A Ga atom (bonded to 5 O at 1.86 to 2.08 Å) in amorphous In-Ga-Zn oxide (In:Ga:Zn = 1:3:2) (defect-free, quenched sample 5) was studied in r²SCAN with semicore states (remark: such values missed their lab check; a learned potential made the glass), where its ⁷¹Ga C_Q equals 12.7 MHz.
A Ga atom (bonded to 5 O; 3.82 Å from the defect) at interstitial H (charge +1; as a hydroxyl; nearest metals Ga at 2.3 Å, Zn at 2.4 Å, Zn at 2.5 Å, Ga at 2.6 Å and Zn at 3.2 Å) in a-InGaZnO₄ obtained at a quenching rate of 3 K ps⁻¹ was studied in r2SCAN (remark: such values missed their lab check; a learned potential made the glass), where its ⁷¹Ga C_Q equals -6.6 MHz and its η (EFG) equals 0.61.
A Ga atom (bonded to 5 O at 1.85 to 2.02 Å) in amorphous In-Ga oxide (In:Ga = 1:2) (defect-free, quenched sample 1) was studied in r2SCAN (remark: such values missed their lab check; a learned potential made the glass; the sign means little, as η is near 1), where its ⁷¹Ga C_Q equals 10.5 MHz and its η (EFG) equals 0.98.
Within HSE06 on r²SCAN geometries, a Ga atom (bonded to 4 O; to 5 O without the defect; 3.24 Å from the defect) at an O vacancy (charge +2; the missing O was bonded to 1 In, 1 Ga and 2 Zn; nearest metals Zn at 1.8 Å, In at 2.1 Å, Zn at 2.5 Å, Ga at 2.7 Å and Zn at 3.1 Å) in a-InGaZnO (In:Ga:Zn = 2:1:3) (remark: such values missed their lab check; a learned potential made the glass; includes a lasting rearrangement of the glass) is found to have a ⁷¹Ga C_Q of 20.4 MHz.
Within r2SCAN, a Ga atom (bonded to 4 O; 2.89 Å from the defect) at an O vacancy holding two H (charge 0; as two H on metals; the missing O was bonded to 1 In and 2 Ga; nearest metals Ga at 1.8 Å, In at 2.2 Å, Ga at 2.5 Å, Ga at 2.9 Å and Ga at 3.5 Å) in amorphous indium gallium oxide with an atomic In:Ga ratio of 3:1 (remark: such values missed their lab check; a learned potential made the glass) is found to have a ⁷¹Ga C_Q of 11.1 MHz and a η (EFG) of 0.76.
A Ga atom (bonded to 5 O; 3.91 Å from the defect) at an O vacancy holding two H (charge 0; as two H on metals; the missing O was bonded to 3 In and 1 Ga; nearest metals In at 2.2 Å, In at 2.2 Å, In at 2.2 Å, Ga at 2.3 Å and In at 3.1 Å) in a-InGaZnO (In:Ga:Zn = 4:1:1) was studied in LAK on r²SCAN geometries (remark: such values missed their lab check; a learned potential made the glass), where its ⁷¹Ga C_Q equals 6.7 MHz.
A Ga atom (bonded to 5 O at 1.87 to 2.14 Å) in a-InGaZnO (In:Ga:Zn = 2:2:1) (defect-free quenched configuration #6) was studied in LAK on r²SCAN geometries (remark: such values missed their lab check; a learned potential made the glass), where its ⁷¹Ga C_Q equals -11.2 MHz.
Within LAK on r²SCAN geometries, a Ga atom (bonded to 4 O; 3.60 Å from the defect) at interstitial H (charge -1; as H on metal; nearest metals Zn at 1.5 Å, Ga at 2.1 Å, In at 3.3 Å, Zn at 3.4 Å and Ga at 3.5 Å) in a-InGaZnO (In:Ga:Zn = 1:2:1) (remark: such values missed their lab check; a learned potential made the glass; usually not the lowest form at this charge; includes a lasting rearrangement of the glass) is found to have a ⁷¹Ga C_Q of -14.8 MHz.
Within HSE06 on r²SCAN geometries, a Ga atom (bonded to 4 O; 3.53 Å from the defect) at an O vacancy (charge +2; the missing O was bonded to 1 In and 2 Ga; nearest metals Ga at 2.4 Å, In at 2.5 Å, Ga at 2.9 Å, Ga at 2.9 Å and Ga at 3.3 Å) in a-InGaZnO (In:Ga:Zn = 1:4:1) (remark: such values missed their lab check; a learned potential made the glass) is found to have a ⁷¹Ga C_Q of 21.8 MHz.
A Ga atom (bonded to 4 O and 1 H; to 4 O without the defect; 1.90 Å from the defect) at an O vacancy holding one H (charge -1; as H on metal; the missing O was bonded to 2 Ga and 2 Zn; nearest metals Ga at 1.3 Å, Zn at 1.8 Å, Zn at 2.0 Å, Zn at 3.1 Å and Ga at 3.6 Å) in a-InGaZnO (In:Ga:Zn = 1:3:6) was studied in r2SCAN (remark: such values missed their lab check; a learned potential made the glass; metals trap two of the electrons, and in HSE06 such forms are almost never as stable as charge +1; includes a lasting rearrangement of the glass), where its ⁷¹Ga C_Q equals 13.9 MHz and its η (EFG) equals 0.65.
A Ga atom (bonded to 5 O; 3.32 Å from the defect) at an O vacancy (charge 0; the missing O was bonded to 3 In and 1 Ga; nearest metals Ga at 1.8 Å, In at 1.8 Å, In at 2.2 Å, In at 2.5 Å and Ga at 3.3 Å) in amorphous indium gallium oxide with an atomic In:Ga ratio of 1:1 was studied in HSE06 on r²SCAN geometries (remark: such values missed their lab check; a learned potential made the glass), where its ⁷¹Ga C_Q equals -19.9 MHz.
Within LAK on r²SCAN geometries, a Ga atom (bonded to 5 O; 3.46 Å from the defect) at an O vacancy holding two H (charge 0; as two H on metals; the missing O was bonded to 2 Ga and 2 Zn; nearest metals Zn at 1.8 Å, Ga at 2.0 Å, Ga at 2.1 Å, Zn at 2.3 Å and Ga at 3.3 Å) in amorphous gallium zinc oxide with an atomic Ga:Zn ratio of 5:1 (remark: such values missed their lab check; a learned potential made the glass) is found to have a ⁷¹Ga C_Q of -30.6 MHz.
Within LAK on r²SCAN geometries, a Ga atom (neighbours O at 1.82, 1.85 and 1.88 Å; H at 1.69 Å; nearest metal In at 2.98 Å; 1.69 Å from the defect) at an O vacancy holding one H (charge -1; as H on metal; the missing O was bonded to 1 In and 2 Ga; nearest metals Ga at 1.8 Å, In at 2.1 Å, Ga at 2.7 Å, In at 3.2 Å and Zn at 3.3 Å) in amorphous In-Ga-Zn oxide (In:Ga:Zn = 2:1:1) (remark: such values missed their lab check; a learned potential made the glass; it may ionize in a larger cell; metals trap two of the electrons, and in HSE06 such forms are almost never as stable as charge +1; includes a lasting rearrangement of the glass) is found to have a ⁷¹Ga C_Q of 19.5 MHz and a η (EFG) of 0.69.
A Ga atom (bonded to 5 O at 1.81 to 2.02 Å) in a-InGaZnO (In:Ga:Zn = 3:1:1) (defect-free quenched configuration #1) was studied in r2SCAN (remark: such values missed their lab check; a learned potential made the glass), where its ⁷¹Ga C_Q equals 12.8 MHz and its η (EFG) equals 0.50.
Within LAK on r²SCAN geometries, a Ga atom (bonded to 4 O; 2.64 Å from the defect) at interstitial H (charge -1; as a hydroxyl; nearest metals Ga at 2.3 Å, Zn at 2.5 Å, Zn at 2.5 Å, Zn at 2.5 Å and Ga at 2.6 Å) in a-InGaZnO (In:Ga:Zn = 4:2:3) (remark: such values missed their lab check; a learned potential made the glass; it may ionize in a larger cell; metals trap two of the electrons, and in HSE06 such forms are almost never as stable as charge +1; the sign means little, as η is near 1) is found to have a ⁷¹Ga C_Q of 19.6 MHz.
Within r2SCAN, a Ga atom (bonded to 4 O; 3.45 Å from the defect) at interstitial H (charge -1; as H on metal; nearest metals Ga at 1.5 Å, Zn at 2.2 Å, Zn at 2.3 Å, Zn at 2.9 Å and Zn at 3.4 Å) in amorphous Ga-Zn oxide (Ga:Zn = 1:2) (remark: such values missed their lab check; a learned potential made the glass; usually not the lowest form at this charge) is found to have a ⁷¹Ga C_Q of 23.6 MHz and a η (EFG) of 0.34.